Calculated properties

When C₅H₉NSe₃S (#1) is calculated with PBEsol+D3(BJ) (remark: doubtful), the hole mass (harmonic mean over directions) is 3.314 m_e.
When SrCa₃Ti₄O₁₂ (#38) is calculated with DFT-r2SCAN, the hole mass (harmonic mean over directions) is 1.590 m_e.
We ran r2SCAN+D3(BJ)-ATM on CCl2F3I (Cmce) (+2.4% uniaxial strain along [001], other dimensions held) and found that its hole mass (harmonic mean over directions) is 1.443 m_e, its energy relative to the unstrained cell is 0.469 meV/atom and its uniaxial stress, positive in tension is 0.294 GPa.
When PbCd3SeTe3 (Pmm2) (+1% biaxial strain in the (001) plane) is calculated with DFT-HSE06 (remark: doubtful), the hole mass (harmonic mean over directions) is 0.804 m_e.
We ran DFT-HSE06 on Na₂SiMoN₄ (#82) (remark: doubtful) and found that its hole mass (harmonic mean over directions) is 1.941 m_e.
We ran rev-vdW-DF2 on Hf₂Zr₂S₇Se (#156) and found that its hole mass (harmonic mean over directions) is 0.299 m_e.
We ran MS0 on Tl₂PdF₃Br (#38) (remark: doubtful) and found that its hole mass (harmonic mean over directions) is 2.175 m_e.
When InGa₂AlAs₄ (#6) (under uniaxial strain of -1.5% in the [100] direction) is calculated with DFT-PBEsol (remark: doubtful: the gap is so narrow that the bands may be inverted), the hole mass (harmonic mean over directions) is 0.076 m_e.
We ran r2SCAN+rVV10 on CS₂ (#64) (at p = 1 GPa) and found that its hole mass (harmonic mean over directions) is 0.916 m_e.
We ran HSE12s on CsHgTlCl6 (P312) (remark: doubtful) and found that its hole mass (harmonic mean over directions) is 4.673 m_e.
We ran DFT-r2SCAN on Li₁₄P₂N₆O₃ (#147) and found that its hole mass (harmonic mean over directions) is 2.452 m_e.
When As₂SO₂ (#5) (under biaxial strain of +4.5% in the (001) plane, other dimensions fixed) is calculated with LMBJ, the hole mass (harmonic mean over directions) is 1.592 m_e.
We ran DFT (LDA) on GaAlP2 (P3m1) (+1% biaxial strain in the (0001) plane) and found that its hole mass (harmonic mean over directions) is 0.346 m_e, its energy relative to the unstrained cell is 2.408 meV/atom and its mean in-plane stress, positive in tension is 1.964 GPa.
We ran DFT-HSE06 on K₄Li₂AlGaP₄ (#23) (at p = 2 GPa) (remark: doubtful) and found that its hole mass (harmonic mean over directions) is 0.994 m_e.
When ZnAs₂Te (#160) (under biaxial strain of +1% in the (0001) plane) is calculated with r2SCAN+D3(BJ), the hole mass (harmonic mean over directions) is 0.277 m_e, the energy relative to the unstrained cell is 1.680 meV/atom and the mean in-plane stress, positive in tension is 1.142 GPa.
We ran SCAN on In₃Al₂PSb₄ (#5) and found that its hole mass (harmonic mean over directions) is 0.101 m_e.
We ran DFT (LDA) on delafossite AgInO₂ (#166) (remark: doubtful: the gap is so narrow that the bands may be inverted) and found that its hole mass (harmonic mean over directions) is 1.151 m_e.
We ran DFT-PBEsol on KBa2O6Br (R-3) (remark: doubtful) and found that its hole mass (harmonic mean over directions) is 4.191 m_e.
When HfGeN2O (Cc) is calculated with DFT-r2SCAN (remark: doubtful), the hole mass (harmonic mean over directions) is 2.992 m_e.
When K₃NaNb₄O₁₂ (#229) is calculated with AK13 (remark: doubtful), the hole mass (harmonic mean over directions) is 1.799 m_e.
We ran rSCAN on BeHg₃S₄ (#215) and found that its hole mass (harmonic mean over directions) is 0.881 m_e and its median energy of the optical transitions is 4.697 eV.
We ran DFT (LDA) on B₅AlN₄P₂ (#146) (under biaxial strain of +0.5% in the (0001) plane) and found that its hole mass (harmonic mean over directions) is 0.895 m_e.
When InAlO3 (R3c) (-1.5% biaxial strain in the (0001) plane) is calculated with optB88-vdW, the hole mass (harmonic mean over directions) is 2.166 m_e.
We ran DFT-PBEsol on Rb₂KCu₃Bi₂ (#166) and found that its hole mass (harmonic mean over directions) is 0.655 m_e, its shear modulus (Hill average) is 7.18 GPa, its Young's modulus (Hill average) is 19.12 GPa, its elastic constant C11 is 30.79 GPa and its elastic constant C12 is 12.89 GPa.
When Al₂Ga₃N₃As₂ (#5) (under biaxial strain of +3% in the (001) plane) is calculated with DFT-r2SCAN (remark: doubtful), the hole mass (harmonic mean over directions) is 0.322 m_e.
When Hf₂Sn₂S₅Se₃ (#156) is calculated with rev-vdW-DF2, the hole mass (harmonic mean over directions) is 0.317 m_e.
When MgV₂O₅ (#63) (at p = 12 GPa) is calculated with DFT-PBEsol, the hole mass (harmonic mean over directions) is 3.193 m_e.
We ran EV93 on KLiZnTe2 (I-4m2) (remark: doubtful) and found that its hole mass (harmonic mean over directions) is 0.731 m_e.
We ran PBEsol+D3(BJ) on C10H2F4O2Se (P-1) (remark: doubtful) and found that its hole mass (harmonic mean over directions) is 7.180 m_e.
When Ge₂SeTe (#8) is calculated with DFT-r2SCAN (remark: doubtful), the hole mass (harmonic mean over directions) is 0.224 m_e.
When HfSi₃C₄ (#215) (Imm2 configuration, 50% heteroatomic pairs) is calculated with DFT (LDA), the hole mass (harmonic mean over directions) is 0.778 m_e, the shear modulus (Hill average) is 92.86 GPa, the Young's modulus (Hill average) is 242.1 GPa, the highest zone-centre vibration of the computed cell is 855.6 cm⁻¹, the energy relative to the Amm2 order is 1.030 meV/atom and the Poisson's ratio (Hill average) is 0.303.
When InGa₆As₅P₂ (#44) is calculated with DFT-r2SCAN, the hole mass (harmonic mean over directions) is 0.152 m_e.